DFT results

When a zirconium substitutional on yttrium (Zr_Y) in YB4 (space group P4/mbm) (sublattice concentration 1/8) is calculated with r2SCAN meta-GGA, the ΔE_sub is 1.07 eV. We ran HSE06 hybrid DFT on a carbon substitutional on arsenic (C_As) (site 1 of 4) in AlGa7As8 (space group Cmm2) (sublattice concentration 1/16) (remark: doubtful) and found that its ΔE_sub is 3.14 eV. We ran MACE-MPA-0+D3(BJ) (machine-learned potential) on a chlorine substitutional on selenium (Cl_Se) in Ga2SeS (space group R3m) (sublattice concentration 1/7) and found that its ΔE_sub is -0.27 eV. When Sn substituting for Ga (site 3 of 3) in In5Ga3Sb8 (space group P1) (1 in 6) is calculated with DFT-LDA (remark: doubtful: it includes the strain energy of another functional's geometry), the ΔE_sub is 0.61 eV. We ran r2SCAN+SOC on a strontium substitutional on calcium (Sr_Ca) in NiMgCaGe2 (space group I-4m2) (sublattice concentration 1/5) and found that its ΔE_sub is 0.12 eV. When a copper substitutional on nickel (Cu_Ni) (site 2 of 3) in SnGa3Ni4Sr2 (space group C222) (sublattice concentration 1/12) is calculated with GGA-PBEsol, the ΔE_sub is 0.25 eV. We ran HSE06 hybrid DFT on an indium substitutional on hafnium (In_Hf) in Zn3Hf3N (space group Fd-3m) (sublattice concentration 1/12) and found that its ΔE_sub is 2.24 eV. When a bromine substitutional on selenium (Br_Se) in chalcopyrite AlCuSe2 (space group I-42d) (sublattice concentration 1/16) is calculated with GGA-PBEsol, the ΔE_sub is 1.59 eV. When a magnesium substitutional on silicon (Mg_Si) (site 3 of 5) in SiGe (space group Pmm2) (sublattice concentration 1/16) is calculated with DFT-LDA (remark: doubtful: it includes the strain energy of another functional's geometry), the ΔE_sub is 1.59 eV. We ran GGA-PBEsol on a rubidium substitutional on barium (Rb_Ba) in In3Pd4MgBa2 (space group C222) (sublattice concentration 1/6) and found that its ΔE_sub is 1.66 eV. We ran PET-OMat-S (machine-learned potential) on a bromine substitutional on selenium (Br_Se) in Zn2Pd8Se (space group P4/mmm) (sublattice concentration 1/4) and found that its ΔE_sub is 1.56 eV. When a tin substitutional on phosphorus (Sn_P) in NiAs-type AlP (space group P63/mmc) (sublattice concentration 1/18) is calculated with GGA-PBEsol (remark: doubtful), the ΔE_sub is 1.92 eV. We ran HSE06 hybrid DFT on a lutetium substitutional on scandium (Lu_Sc) in delafossite CuScO2 (space group R-3m) (sublattice concentration 1/7) (remark: doubtful: it includes the strain energy of another functional's geometry) and found that its ΔE_sub is 0.33 eV. We ran r2SCAN meta-GGA on a gold substitutional on nickel (Au_Ni) in NiHf4Si (space group I422) (sublattice concentration 1/4) and found that its ΔE_sub is 0.01 eV. We ran r2SCAN+D3(BJ)-ATM on a nitrogen substitutional on sulfur (N_S) (4-fold site) in V3S4 (space group P63/m) (sublattice concentration 1/16) (remark: doubtful: it includes the strain energy of another functional's geometry) and found that its ΔE_sub is 1.28 eV. We ran PET-OMAD-S (machine-learned potential) on Pb substituting for Sn (site 1 of 2) in SnSiGe2 (space group Pmc21) (1 in 8) and found that its ΔE_sub is 0.57 eV. We ran r2SCAN meta-GGA on a hafnium substitutional on zirconium (Hf_Zr) in ZrSc2S3 (space group P63/mmc) (sublattice concentration 1/6) and found that its ΔE_sub is 0.53 eV. We ran GGA-PBEsol on Ta substituting for Ti (next to 8 Ir and 4 Ti) in Ti5MnIr6 (space group P2/m) (1 in 10) (remark: not the ground state) and found that its ΔE_sub is 0.76 eV. We ran SevenNet-l3i5 (machine-learned potential) on an aluminum substitutional on carbon (Al_C) (site 1 of 3) in Ge2Si3C3 (space group Pm) (sublattice concentration 1/12) and found that its ΔE_sub is 0.98 eV. We ran HSE06 hybrid DFT on Ag substituting for Ge in β-MoGe2 (space group I4/mmm) (1 in 18) and found that its ΔE_sub is 2.53 eV. When an indium substitutional on germanium (In_Ge) in Cd2BaLi2Ge2 (space group R-3m) (sublattice concentration 1/8) is calculated with GGA-PBEsol, the ΔE_sub is 0.60 eV. We ran DFT-LDA on a niobium substitutional on vanadium (Nb_V) (site 1 of 2) in Ga2RuV5 (space group P-4m2) (sublattice concentration 1/20) (remark: doubtful: it includes the strain energy of another functional's geometry) and found that its ΔE_sub is 0.46 eV. We ran r2SCAN meta-GGA on an yttrium substitutional on titanium (Y_Ti) in Cr2Ti (space group Fd-3m) (sublattice concentration 1/8) and found that its ΔE_sub is 2.49 eV. We ran HSE06 hybrid DFT on a manganese substitutional on indium (Mn_In) (11-fold site) in In3Ni2 (space group P-3m1) (sublattice concentration 1/18) and found that its ΔE_sub is 0.23 eV.